DFT results

BaRuH8 (I422) | r²SCAN | enthalpy of formation -0.3 eV/atom
Sc2TcO5 (C2/m) | r²SCAN | enthalpy of formation -3.0 eV/atom